monoclinic hafnium oxide, lutetium–yttrium defect pair (Lu<sub>Hf</sub>–Y<sub>Hf</sub>), q = -1, S = 1/2, approximately C1 symmetry by HSE06 hybrid DFT (remark: this charge is never the stable one) → net spin on all the Hf atoms -0.02 electrons, net spin on all the Lu atoms 0.00 electrons, net spin on all the O atoms 1.03 electrons, net spin on all the Y atoms -0.01 electrons